DFT results

r²SCAN run on Pt3Au2 (space group R-3m) finished: density ρ = 20.15 g/cm^3, formation energy ΔE_cp relative to the most competing phases = 26 meV per atom, cohesion energy = 4.75 eV per atom, electronic density of states at the Fermi level N(E_F) = 0.89 per eV per atom